compound & space group & system & theory & net magnetic moment [μB/atom] \\
\hline
FeBi$_2$F$_8$(001) & C2/m, monoclinic & 8.8 Å thin film & PBEsol & 0.36 \\